First-principles data

Crystal, Space group, Theory, Result
Mn2Rh9Zn, P4/mmm, DFT (r2SCAN), mean net atomic charge of Mn from Bader analysis 0.92 e; mean net atomic charge of Rh from Bader analysis -0.26 e; mean net atomic charge of Zn from Bader analysis 0.54 e
RuRh5Ga6, Immm, DFT (r2SCAN), mean net atomic charge of Ru from Bader analysis -0.61 e; mean net atomic charge of Rh from Bader analysis -0.67 e; mean net atomic charge of Ga from Bader analysis 0.66 e
VBrCl3, P21/m, r2SCAN+U+rVV10, mean net atomic charge of V from Bader analysis 1.82 e; mean net atomic charge of Br from Bader analysis -0.39 e; mean net atomic charge of Cl from Bader analysis -0.48 e
Sc3MgGa2, P4/mmm, DFT (r2SCAN), mean net atomic charge of Sc from Bader analysis 1.26 e; mean net atomic charge of Ga from Bader analysis -1.72 e
MnGeO4, I41md, r2SCAN+U, mean net atomic charge of Mn from Bader analysis 2.07 e; mean net atomic charge of Ge from Bader analysis 2.59 e; mean net atomic charge of O from Bader analysis -1.17 e
CePdIn5, P4/mmm, DFT (r2SCAN), mean net atomic charge of Ce from Bader analysis 1.22 e; mean net atomic charge of Pd from Bader analysis -0.89 e; mean net atomic charge of In from Bader analysis -0.07 e
NbMn2, P63/mmc, DFT (r2SCAN), mean net atomic charge of Nb from Bader analysis 0.62 e; mean net atomic charge of Mn from Bader analysis -0.31 e
Sr4Ca4Mn7FeO24, Cm, r2SCAN+U, mean net atomic charge of Sr from Bader analysis 1.61 e; mean net atomic charge of Ca from Bader analysis 1.62 e; mean net atomic charge of Mn from Bader analysis 2.02 e; mean net atomic charge of Fe from Bader analysis 1.97 e; mean net atomic charge of O from Bader analysis -1.21 e
NaH4I, Immm, r2SCAN+rVV10, mean net atomic charge of Na from Bader analysis 0.87 e; mean net atomic charge of H from Bader analysis -0.01 e; mean net atomic charge of I from Bader analysis -0.84 e
C17H14BrNO4, P-1, r2SCAN+rVV10, mean net atomic charge of C from Bader analysis 0.25 e; mean net atomic charge of H from Bader analysis 0.14 e; mean net atomic charge of O from Bader analysis -1.18 e; mean net atomic charge of N from Bader analysis -1.35 e; mean net atomic charge of Br from Bader analysis -0.10 e
C3H9HgI3S, P21/c, r2SCAN+rVV10, mean net atomic charge of Hg from Bader analysis 0.45 e; mean net atomic charge of C from Bader analysis -0.18 e; mean net atomic charge of H from Bader analysis 0.10 e; mean net atomic charge of S from Bader analysis 0.39 e; mean net atomic charge of I from Bader analysis -0.40 e
Cs2UBr2Cl4, I4/mmm, r2SCAN+U, mean net atomic charge of Cs from Bader analysis 0.89 e; mean net atomic charge of U from Bader analysis 2.36 e; mean net atomic charge of Br from Bader analysis -0.68 e; mean net atomic charge of Cl from Bader analysis -0.69 e